Computed values

1. 4H-SiC, carbon divacancy (V_C–V_C), 4H host, one h and one k site of the C sublattice, +1 charge state, spin-1/2, near-Cs symmetry: hybrid DFT (HSE06) total carbon spin population 0.33 electrons, total silicon spin population 0.67 electrons
2. diamond (C), substitutional Mg, defect charge 0, total spin 1, approximate point group C3v: PBEsol on HSE06 geometries (remark: not a gapped ground state in this method) total carbon spin population 1.87 electrons, total magnesium spin population 0.13 electrons
3. c-Si, C–Sn defect pair (C_i–Sn_Si), net charge +1, electron spin 1/2, roughly Cs local symmetry: DD-PBE0 on HSE06 geometries (remark: sensitive to the k-mesh) total carbon spin population 0.45 electrons, total silicon spin population 0.55 electrons, total tin spin population 0.00 electrons
4. quartz (SiO2) in P3221, Cu–C defect pair (Cu_i–C_O), spin-1 center in the +1 charge state, symmetry close to C1: hybrid DFT (HSE06) (remark: the ground state is unsure) total carbon spin population 1.14 electrons, total copper spin population 0.54 electrons, total oxygen spin population 0.25 electrons, total silicon spin population 0.07 electrons